First-principles data

compound; space group; system; functional; remark; average outward displacement of the defect's nearest neighbors [Å]; greatest distance moved by any host atom [Å]
GeBiSbS4; R3m, No. 160; neutral germanium vacancy, 28-atom cell; rev-vdW-DF2; -; -0.081; 0.906
Ga6P2AsSb3; P3m1; neutral Ga-on-P antisite (site 1 of 2), 36-atom cell; GGA-PBEsol; -; 0.024; 0.070
Y2RhZn; P4/mmm, No. 123; neutral rhodium vacancy, 32-atom cell; GGA-PBE; -; -0.003; 0.011
CuRh2Se4; I4_1/amd, No. 141; neutral copper vacancy, 28-atom cell; r²SCAN; -; -0.019; 0.040
Ga4AlAs5; Cm, No. 8; neutral arsenic vacancy (site 2 of 5), 30-atom cell; GGA-PBE; -; -0.245; 0.552
In3GaN4; P3m1, No. 156; neutral indium-on-gallium antisite (site 2 of 2), 48-atom cell; GGA-PBEsol; -; 0.160; 0.166
Li3Au; Fm-3m, No. 225; neutral gold vacancy, 32-atom cell; GGA-PBEsol; -; -0.030; 0.190
full-Heusler Co2FeAl; -; neutral cobalt-on-aluminum antisite, 32-atom cell; GGA-PBEsol; -; -0.019; 0.021
AlB2-type TaB2; -; neutral boron vacancy, under +0.75% of biaxial strain in the (0001) plane, 24-atom cell; GGA-PBE; -; -0.012; 0.031
Al2SeS; P-6m2, No. 187; neutral selenium-on-sulfur antisite, 32-atom cell; PBE+D3(BJ); -; 0.045; 0.045
Ge2Si; C2/m; neutral Ge vacancy (next to 3 Ge and 1 Si), under +0.5% of biaxial strain in the (001) plane ({311} on the underlying cubic axes), 36-atom cell; GGA-PBEsol; -; -0.251; 0.302
NbW2ReS8; Pmm2, No. 25; neutral sulfur vacancy (site 4 of 4), 24-atom cell; rev-vdW-DF2; -; -0.045; 0.055
Se5S; C2, No. 5; neutral selenium vacancy (site 3 of 3), 36-atom cell; PBE+D3(BJ); -; -0.148; 0.153
GdRuPdSi2; I-4m2; neutral Si vacancy, 25-atom cell; GGA-PBE; -; 0.014; 0.085
CsCl-type SiRu; -; neutral silicon-on-ruthenium antisite, 32-atom cell; GGA-PBEsol; -; 0.045; 0.045
LaNi2B2C; I4/mmm; neutral B vacancy, 30-atom cell; GGA-PBEsol; -; 0.012; 0.054
Ta2O5; Cmmm, No. 65; neutral tantalum vacancy, under +1.5% of biaxial strain in the (001) plane, 42-atom cell; GGA-PBE; -; 0.176; 0.919
MnFeAuAl; F-43m, No. 216; neutral manganese vacancy, 32-atom cell; GGA-PBEsol; -; -0.067; 0.094
YScSi2O7; C2; neutral Si vacancy, 33-atom cell; r²SCAN; doubtful: the run may have ended in a false, metastable or unconverged electronic or spin state; 0.029; 0.678
Ti2CN; R-3m; neutral Ti vacancy (next to 6 C), 32-atom cell; r²SCAN; -; 0.063; 0.074
CsLuAsBr; P-6m2, No. 187; neutral bromine vacancy, 32-atom cell; GGA-PBEsol; -; 0.003; 0.101
SrHfNi2Sb2; R3m, No. 160; neutral antimony-on-hafnium antisite, 24-atom cell; GGA-PBEsol; -; -0.010; 0.090
MgZnO2; Cm; neutral O vacancy (site 3 of 6), 36-atom cell; GGA-PBEsol; -; -0.164; 0.269
Sr2TiNbO6; P4/mmm, No. 123; neutral oxygen vacancy (next to 1 Nb and 1 Ti), 30-atom cell; LDA; -; -0.012; 0.166
1T-TiTe2; -; neutral tellurium vacancy, 27-atom cell; r2SCAN+D3(BJ); -; 0.313; 0.321
LaCo2Ge; R-3m; neutral Ge vacancy, 32-atom cell; LDA; -; -0.155; 0.184
HfTaN2; P-6m2, No. 187; neutral hafnium vacancy, 36-atom cell; GGA-PBE; -; 0.064; 0.082
halite (NaCl); -; neutral sodium vacancy, 32-atom cell; GGA-PBEsol; -; 0.085; 0.085
ZrNbC2; R-3m, No. 166; neutral niobium-on-zirconium antisite, 28-atom cell; r²SCAN; -; -0.042; 0.042
GaInAsSb; R3m, No. 160; neutral arsenic vacancy, 28-atom cell; GGA-PBE; -; -0.225; 0.473
NbMoN2; P6_3/mmc, No. 194; neutral niobium-on-molybdenum antisite, 32-atom cell; GGA-PBE; -; 0.014; 0.016
AgInSTe; R3m, No. 160; neutral silver-on-tellurium antisite, 28-atom cell; GGA-PBEsol; -; -0.086; 0.158